Compound; Space group; Theory; Remark; Result; expt.
Ta2O5; Cmcm; r²SCAN; -; "bulk over shear modulus 3.33; longitudinal sound speed 4.81 km/s; transverse sound speed 2.22 km/s; mean sound speed 2.51 km/s; Debye temperature 309 K; minimum lattice thermal conductivity 0.88 W/(m K)"; Ta2O5 (phase not stated): longitudinal speed of sound = 4.8 km/s (textured polycrystalline sputtered film), transverse speed of sound = 2.6 km/s (textured polycrystalline sputtered film)
YAuO2; P63/mmc; r²SCAN; -; "field gradient Vzz (Y) 13.3 ×10²¹ V/m²; field gradient's asymmetry (Y) 0.00; field gradient Vzz (O) 8.54 ×10²¹ V/m²; field gradient's asymmetry (O) 0.00; quadrupole coupling size (O) 5.29 MHz; highest NQR line (O) 1.59 MHz"; -
SrFe2Ge2; C2/m; r²SCAN; -; "log moment slope with log volume 0.62; hydrostatic bulk modulus 67.2 GPa"; -
Hf3MnPt12; P4/mmm; r²SCAN; -; formation energy -1.00 eV per atom; -
Ag(NH3)Br; P21/m; r2SCAN+rVV10; -; mean electron effective mass 0.40 electron masses; -
C8H10Cd2N4O10S; P-1; r2SCAN+rVV10; -; "energy above hull 131 meV/atom; cohesive energy 4.71 eV/atom; density 2.62 g/cm³"; -
CrAmO3; Pnma; r2SCAN+U; -; "nearest neighbours (Cr–O) 1.97 Å; nearest neighbours (Am–O) 2.35 Å"; -
Dy3PbC; Pm-3m; r²SCAN; metallic, and in good metals electrons carry most of the heat; "bulk over shear modulus 1.33; longitudinal sound speed 4.13 km/s; transverse sound speed 2.53 km/s; mean sound speed 2.80 km/s; Debye temperature 291 K; minimum lattice thermal conductivity 0.63 W/(m K)"; -